DFT results

low-density amorphous InGaZnO<sub>4</sub> (4.75 g/cm³), O atom (bonded to 1 In, 1 Ga and 1 Zn; 3.38 Å from the defect) at interstitial H (charge +1; as a hydroxyl; nearest metals Ga at 2.4 Å, In at 2.6 Å, Zn at 2.8 Å, Ga at 3.2 Å and Zn at 3.3 Å) by HSE06 on r2SCAN geometries (remark: such values missed their lab check; a learned potential made the glass) => ¹⁷O quadrupolar coupling constant C_Q 5.43 MHz
the aqueous cleavage of the Si-N bond of Si(OH)2F-NHSiH3 (a cluster model of silicon nitride) by OH⁻, 3 further explicit waters, etchant at 1 mol/L, associative path by r2SCAN-D4/SMD//B3LYP-D4 (remark: this method missed its lab check; ωB97M-V's Si-N barriers are far below those from measured etch rates) => activation free energy at 25 °C (largest rise from the reactants or any earlier minimum) 49.8 kJ mol⁻¹, log10 k (Eyring, per bond, k in s⁻¹, 25 °C, 1 M etchant) 4.1
AlB2-type yttrium diboride, at the r2SCAN equilibrium geometry by DFT-PBEsol => G/A (ballistic) across (0001) 0.550 ×10¹⁵ S/m², G/A (ballistic) across (10-10) 0.695 ×10¹⁵ S/m², G/A (ballistic) across (11-20) 0.694 ×10¹⁵ S/m², G/A (ballistic) across (10-11) 0.665 ×10¹⁵ S/m²
SiO<sub>2</sub>(101) (α-cristobalite, single SiOH: 4.9 nm⁻²), surface O atom (bonded to H and Si, and to Hf of the adsorbate; level with the adsorbate-free surface's top heavy atom) beside the adsorbed product of the step O-Hf(C5H5)(NMe2)2* + H2O → O-Hf(NMe2)2(OH)* + CpH (earlier: HfCp(NMe2)3 binds at O-H and loses NMe2 as HNMe2), coverage 0.61 × 10¹⁴ cm⁻² by r2SCAN ΔSCF on r2SCAN+rVV10 geometries (remark: its lab check passed, but had no case like this; the product may have lower forms) => O 1s XPS binding energy referred to the vacuum level of the surface before adsorption and calibrated to a single measured peak 539.34 eV, XPS chemical shift of O 1s from the substrate component 1.37 eV, initial-state component of the O 1s binding energy shift with respect to the substrate line 1.18 eV, O 1s final-state shift vs. the substrate line 0.19 eV
In-Ga-Zn oxide (amorphous, 1:3:6 metal atomic ratio), O atom (bonded to 2 Ga and 1 Zn at 1.84 to 1.97 Å), pristine, quenched model 3 by HSE06 on r2SCAN geometries (remark: such values missed their lab check; a learned potential made the glass) => ¹⁷O quadrupolar coupling constant C_Q 5.50 MHz
2H-WS2 (P63/mmc), interstitial H, 2H polytype, at the measured lattice, charge -1, Cs symmetry, local vibrational mode: the 2nd highest of 4, a bend or wag of H across its bond to S by DFT-HSE06 => mode frequency (harmonic) 856 1/cm
bare Ir(111) slab, inhibitor layer of aniline (bound by aniline → aniline*), surface cell area 1.59 nm² by r2SCAN+rVV10 (remark: this method missed its lab check on layers' densities and losses) => reaction energy per molecule for raising the grafting density from 0 to 0.6 nm⁻² -2.99 eV
zinc-blende indium arsenide (F-43m), La dopant on an In site (LaIn) by r2SCAN+rVV10 (remark: this charge state isn't settled) => La–As nearest-neighbour bond length for charge 0 2.84 Å, Δr(La) from the lattice site, q = 0 0.39 Å
an O vacancy with added N near the interface of amorphous Al2O3 on amorphous InGaZnO4, 2.0 Å into the amorphous Al2O3 from interface 2 by DFT-HSE06 (remark: one site in one model; a lower structure may be missing; its depth differs with its charge; not checked against measurements) => DFT reaction energy of passivation against N<sub>2</sub> molecules, E<sub>F</sub> at mid-gap in amorphous InGaZnO<sub>4</sub> (negative values exothermic) 3.82 eV, ΔE of the reaction defect + NH<sub>3</sub> → passivated defect + 3/2 H<sub>2</sub> at E<sub>F</sub> = midgap of amorphous InGaZnO<sub>4</sub> (ΔE < 0 exothermic) 4.93 eV
zinc-blende SiGe (F-43m), Se dopant on a Si site (SeSi), ordered compound, not a random alloy, M<sub>tot</sub>(q = +1) = 1 μB, M<sub>tot</sub>(q = 0) = 0 μB by DFT-r2SCAN (remark: such energies were too low in their lab check) => vertical PL energy, conduction band electron captured by the defect at q = +1 0.24 eV, vertical defect-to-conduction-band transition energy, initial charge 0 0.28 eV, vertical emission energy for radiative hole capture at charge state 0 0.49 eV, vertical photoionisation energy for hole release from charge state +1 0.54 eV
amorphous In-Ga-Zn oxide (In:Ga:Zn = 2:1:1), In atom (neighbours O at 2.08, 2.10, 2.20, 2.20, 2.22 and 2.35 Å; nearest metal Ga at 3.05 Å; 2.58 Å from the defect) at interstitial H (charge +1; as a hydroxyl; nearest metals Zn at 2.3 Å, In at 2.6 Å, In at 2.7 Å, In at 2.9 Å and In at 2.9 Å) by LAK on r2SCAN geometries (remark: such values missed their lab check, which had only other elements; a learned potential made the glass) => ¹¹⁵In nuclear quadrupole coupling constant (C_Q) 260 MHz, asymmetry parameter of the nuclear quadrupole interaction 0.08
amorphous In-Ga-Zn oxide (In:Ga:Zn = 1:2:1), O atom (neighbours Ga at 1.83 Å (which has 4 O), Zn at 1.99 Å (4 O), In at 2.13 Å (5 O)), defect-free, quenched sample 2, rearranged to a lower form, 1 eV broadening, energy scale calibrated to ZnO's measured peak by r2SCAN with half a core hole (remark: not checked against measurements; a learned potential made the glass) => absorption cross-section at the only O K-edge peak 1.43 Mb
a Si dangling bond (backed by three O) near the interface of SiO2 on Si(001) (model 3), 3.6 Å into the amorphous SiO2 from interface 2, total charge 0, reaction: Si-H + HF → Si-F + H2 by DFT-r2SCAN (remark: one path at one site in one model; more than one step, with one saddle converged; not checked against measurements) => forward barrier height 1.62 eV, reverse energy barrier 2.57 eV
amorphous Al<sub>2</sub>O<sub>3</sub> with 7.2 OH/nm², reaction O-H* + MoO2Cl2 → O-MoO2Cl* + HCl at a full inhibitor layer of bis(dimethylamino)dimethylsilane (bound by SiMe2(NMe2)2 + H* → SiC4H12N* + C2H7N; 1.8 per nm²), surface cell area 1.11 nm² by rev-vdW-DF2//r2SCAN+rVV10 (remark: not checked against measurements; one patch of a glass that a learned potential made; the slab has a lower form) => saddle-point energy relative to the isolated reactants -0.14 eV, activation barrier from the adsorbed state 1.06 eV, reaction energy with the products still adsorbed, referenced to the separated reactants -0.66 eV, reaction energy to the fully separated products, referenced to the separated reactants -0.54 eV
CF<sub>2</sub>=CH(g) dissociating to CF<sub>2</sub>C(g) and H(g), parent molecule: 2,2-difluorovinyl radical by CCSD(T)//ωB97X-D3(BJ) (remark: not checked against measurements) => bond dissociation energy D_0 4.29 eV
prereactive complex in the gas-phase abstraction reaction of Al(C<sub>2</sub>H<sub>5</sub>)<sub>3</sub> with CH<sub>3</sub> forming Al(C<sub>2</sub>H<sub>4</sub>)(C<sub>2</sub>H<sub>5</sub>)<sub>2</sub> and CH<sub>4</sub>, doublet spin state by ωB97X-D3(BJ) => relative entropy at 298 K and 1 bar (vs. separated reactants) -121.4 J/(mol K), Al–C bond length (additional bond between the reactants) 1.97 Å, order of the additional aluminum-carbon bond between the two reacting species from Mayer analysis 1.09, sum of Hirshfeld charges on the atoms of the first reactant 0.22 e, sum of atomic spin populations over the first reactant 0.98